Calculated properties

With PBE0-D3(BJ)/SMD//B3LYP-D4, we obtain for the Si(SiH$_3$)F$_2$-H + CH3COOOH + HF reaction in water oxidizing the Si-H bond (silicon cluster model) (stepwise oxidation mechanism, with 3 additional explicit waters, etchant as a preformed complex at 1 M) (remark: this method missed its lab check; in ωB97M-V/SMD it lies below a neighboring minimum, so is no barrier from that side) a Gibbs energy of the first transition state relative to the separated reactants (Si-O forms and 3 H transfers, 25 °C) of 32.2 kJ/mol.
With r2SCAN with a full core hole, we obtain for an O atom (neighbours Ga at 1.83 Å (which has 4 O), In at 2.07 Å (5 O), In at 2.17 Å (6 O)) in In-Ga-Zn oxide (amorphous, 3:2:1 metal atomic ratio) (quenched structure 1, no defects, broadening of 1 eV, energy axis shifted so the ZnO peak matches experiment) (remark: such values missed their lab check; a learned potential made the glass) an onset of the O K-edge absorption (where the cross-section reaches 0.25 Mb) of 531.85 eV, a centroid of the O K-edge absorption (over 528 to 548 eV) of 538.46 eV, a peak energy of the O K-edge absorption (1st of 4 peaks) of 534.5 eV, a peak energy of the O K-edge absorption (2nd of 4 peaks) of 537.8 eV, a peak energy of the O K-edge absorption (3rd of 4 peaks) of 542.2 eV and a peak energy of the O K-edge absorption (4th of 4 peaks) of 546.8 eV.
Calculations on N_O near the a-Al$_2$O$_3$/a-InGaZnO$_4$ interface (at a depth of 2.6 Å in amorphous Al$_2$O$_3$ from interface 2, 2-fold coordinated by Al) with HSE06 (remark: one site in one model; a metastable level; not converged with the cell's size; its depth differs with its charge; this method missed its lab check) yield a transition level above valence band of amorphous InGaZnO4 (+2/+1) of 1.32 eV, a transition level below conduction band of amorphous InGaZnO4 (+2/+1) of 1.30 eV, a transition level above valence band of amorphous Al2O3 (+2/+1) of 1.10 eV and a transition level below conduction band of amorphous Al2O3 (+2/+1) of 4.34 eV.
With rev-vdW-DF2, we obtain for an ordered monolayer of the alcohol C10H5F17O (R-OH → RO* + H*, R = 1H,1H,2H,2H-perfluorodecyl, H* on a surface anion) on bare rutile TiO2(110) (remark: this kind of calculation missed its lab check; sensitive to the slab's thickness; at one density or more, protons moved, so the layer isn't quite the equation's product) a packing density with the lowest energy per molecule (out of 2.09, 2.61 and 3.49) of 2.09 molecules/nm².
With PBEsol ΔSCF on r2SCAN+rVV10 geometries, we obtain for a P atom (bonded to 3 O and C) of intact adsorbed BuPO3H2 on pristine Cu(111) (0.67 nm⁻² coverage) (remark: not checked against measurements) a core-level P 2p3/2 binding-energy shift (relative to P bonded to 3 O and C in gaseous BuPO3H2, after adding the adsorbate-free surface's work function) of -0.58 eV.
With RPBE//rev-vdW-DF2, we obtain for the reaction Ti(N(CH3)2)2Cl2* → Ti(N(CH3)2)2Cl* + Cl* on Al-terminated Al3Ti(110) precovered with 7.1 CH3 per nm² (1.4 nm² cell) (remark: the layer has a lower arrangement that the search missed; the layer rearranges into a higher form than its reference, and a lower one may exist; the search may have missed a lower arrangement of the layer; the layer is metastable; any barrier to entering the layer is left out; only an estimate, as no saddle converged) an energy of the transition state relative to the gas-phase reactant of 1.97 eV.
With B3LYP-D4/C-PCM, we obtain for the first transition state in the aqueous cleavage of the Ta-N bond of TaO(OH)2-NHTaO(OH)2 (a cluster model of the oxidised surface of a nitride of Ta) by HCl (3 further explicit waters, etchant at 1 mol/L, its parts already together, a path on which the metal first binds the new group; at this point: Ta-Cl forms) a Ta-N distance (bond to the leaving group) of 2.146 Å, a magnitude of the imaginary frequency of 49 cm-1, a Ta-Cl distance (forming bond) of 3.227 Å and an angle between the forming bond and the bond to the leaving group of 98 degrees.
With a mean-field microkinetic model on RPBE//rev-vdW-DF2 (worse than guessing on published processes), we obtain for Ti5Si3-on-Ti5Si3(0001) thermal ALD (Si/Ti-terminated starting surface, TiI4 pulse, then SiCl4 pulse, then H2 pulse) (doses: 10 Pa for 2 s then 100 Pa for 10 s then 100 Pa for 10 s, with 5 s purges) (remark: this model missed its lab check; some by-products' volatility is assumed; etching; that may be false, as this functional puts deposition too far uphill) a net Si growth per cycle (300 °C) of -0.25 atoms/nm² and a net Ti growth per cycle (300 °C) of -0.41 atoms/nm².
Calculations on the (Al$_{\mathrm{Si}}$–Be$_{\mathrm{Si}}$) defect complex in 4H-CSi (P6$_3$mc, #186) (global-minimum configuration found for each charge state) with DD-r2SCAN (remark: the spin is unsure; the pair may not be bound; its two charges lie on unlike sites or axes; not checked against measurements) yield a transition level above valence band (-1/-2) of 1.08 eV, a pressure coefficient of the transition level's height above the valence band (-1/-2) of 2 meV/GPa and a pressure coefficient of the transition level's depth below the conduction band (-1/-2) of 1 meV/GPa.
Calculations on a Zn atom (bonded to 5 O; 2.29 Å from the defect) at an O vacancy holding one H (charge -1; as H on metal; the missing O was bonded to 1 In and 2 Ga; nearest metals Ga at 1.7 Å, Ga at 1.8 Å, In at 2.4 Å, Zn at 2.8 Å and Zn at 3.2 Å) in am-InGaZnO$_4$ with r²SCAN (remark: such values missed their lab check; a learned potential made the glass; metals trap two of the electrons, and in HSE06 such forms are almost never as stable as charge +1) yield a quadrupole coupling C_Q of ⁶⁷Zn of -18.7 MHz and a field-gradient asymmetry η of 0.52.
With r2SCAN+rVV10, we obtain for (0001)-oriented wurtzite-type Zn$_{0.67}$Mg$_{0.33}$O between Mo-terminated MoN(0001) electrodes at zero bias (8 cation planes thick, ordered alloy with zigzag chains of the rarer cation, NiAs-type MoN strained to fit the film, single domain) (remark: not checked against measurements; an interface reacted) an out-of-plane strain in the film's middle (relative to the bulk at the same in-plane lattice) of 0.1 %.
With LAK with a full core hole on r2SCAN geometries, we obtain for an O atom (of a hydroxyl; neighbours In at 2.13 Å (which has 5 O), Zn at 2.25 Å (4 O), In at 2.28 Å (6 O); H at 1.018 Å; 1.02 Å from the defect) at interstitial H (charge +1; as a hydroxyl; nearest metals In at 2.5 Å, In at 2.6 Å, Zn at 2.7 Å, In at 2.8 Å and Zn at 2.9 Å) in indium zinc oxide (amorphous, 2 In per 1 Zn) (spectrum broadened by 1 eV, photon energies calibrated using the experimental ZnO peak) (remark: such values missed their lab check; a learned potential made the glass) an onset of the O K-edge absorption (where the cross-section reaches 0.25 Mb) of 532.87 eV, a centroid of the O K-edge absorption (over 528 to 548 eV) of 539.43 eV, a peak energy of the O K-edge absorption (1st of 2 peaks) of 534.8 eV and a peak energy of the O K-edge absorption (2nd of 2 peaks) of 539.7 eV.
With r2SCAN ΔSCF, we obtain for the O atom (of those within 4 Å) whose 1s level changes most at an O vacancy holding one H (charge +1) in indium zinc oxide (amorphous, 5 In per 1 Zn) (remark: not checked against measurements; a learned potential made the glass; some sites include a lasting rearrangement of the glass) a scatter (1σ) of the core-level O 1s binding-energy shift (over 21 sites) of 0.30 eV.
Calculations on an added Y atom (bonded to 5 O at 2.12 to 2.39 Å and 1 Mo at 3.46 Å; 2.4 Å into the amorphous Al2O3 from the electrode's outer plane) at Y on Al's site (2.4 Å into the amorphous Al2O3 from the electrode's outer plane) in a stack of amorphous Al$_2$O$_3$ film with Mo(110) top and bottom electrodes and 6.2 × 10¹⁴ cm⁻² of extra oxygen with PBEsol ΔSCF on r2SCAN geometries (remark: atoms' shifts narrowly missed their lab check; one small model of the interface; the stack has a lower, rebuilt form; the oxide's binding energies are probably too high) yield a difference of the Y 3d binding energy from that of gaseous YF3 (the solid's counted from the Fermi level, and the gas's from the vacuum level) of -9.15 eV.
Calculations on an H atom (neighbours Zn at 1.60 Å (which has 2 O), Zn at 1.71 Å (4 O); nearest O at 2.57 and 2.73 Å) at an O vacancy with one H 3.0 Å away (charge -1; as H on metal; the missing O was bonded to 1 In and 2 Zn; the metals nearest to the vacant site are In at 1.5 Å, Zn at 1.7 Å, Zn at 2.6 Å, Ga at 3.1 Å and Zn at 3.1 Å) in In-Ga-Zn oxide (amorphous, 1:1:4 metal atomic ratio) with LAK on r2SCAN geometries (remark: such values missed their lab check, which had only other elements; a learned potential made the glass; metals trap two of the electrons, and in HSE06 such forms are almost never as stable as charge +1) yield a quadrupole coupling C_Q of ²H of 0.077 MHz and a field-gradient asymmetry η of 0.30.
With r2SCAN+rVV10, we obtain for a shorted capacitor of polar (Pca21) Hf0.5Zr0.5O2 (111) between Ru(0001) electrodes (6 cation planes thick, ordered alloy, hcp Ru strained to fit the film, abrupt single-domain model, polarization counted from cubic fluorite, with Sc in place of all the outermost cations and 1/2 O removed for each outermost cation at its top interface, polarized toward the top interface) (remark: not checked against measurements) an out-of-plane zero-field polarization of the structure in the film's middle (counted from cubic fluorite) of 35.7 μC/cm², an electric displacement field in the film's middle of 36.7 μC/cm², an out-of-plane strain in the film's middle (relative to the bulk at the same in-plane lattice) of 0.1 % and a mean out-of-plane polar cation-anion offset in the bulk of 0.17 Å.